Simulation summary

With HSE06 on r2SCAN+rVV10 geometries, we obtain for HfS2 in space group P-3m1 doped to 1.7×10²¹ cm⁻³ with V on the Hf sublattice (11.1% of sites) (bulk layered crystal, periodic array of neutral dopants, at the undoped r2SCAN+rVV10 lattice, no spin-orbit coupling) (remark: not checked against measurements) a calculated mean energy of the lowest majority-spin V d level in the gap (above the valence band edge) of 0.69 eV, a calculated bottom of the lowest majority-spin V d level in the gap (above the valence band edge) of 0.57 eV, a calculated top of the lowest majority-spin V d level in the gap (above the valence band edge) of 0.73 eV, a filling of the lowest majority-spin V d level in the gap of 0.0 % and a share on V of the lowest majority-spin V d level in the gap of 75 %.